{"compound": "Ba2BiSb2", "space_group": "Immm", "system": "temperature: 700", "method": "PET-MAD corrected by r2SCAN+rVV10", "thermal expansion anisotropy (α_max − α_min along the cell axes) from 300 K to 700 K in MD with a DFT-corrected potential [×10⁻⁶ K⁻¹]": 9.8}